Formula & Case & Functional & Remark & ω_harm [cm^-1] \\
\hline
low-cristobalite SiO2(101) (single-silanol coverage: 4.9 nm⁻²) & band of the Si-O stretch of OH bonded to Si (mixed with the motion of the slab's own bonds; the lower in wavenumber of 2 such; one mode per cell) at the reacting site before the step O-HfCl3* + H2O2 → O-HfCl2(OOH)* + HCl (earlier: HfCl4 binds at O-H and loses Cl as HCl), 1.6 nm² per periodic cell & rev-vdW-DF2 & such values missed their lab check in r2SCAN+rVV10 & 903 \\